Calculated properties

## Td-tungsten(IV) telluride, Te-site I ($\mathrm{I_{Te}}$) (site 1 of 4), 6.25% I
PBE results
N(E) within ~0.4 eV of E$_F$: 0.279 states/eV per atom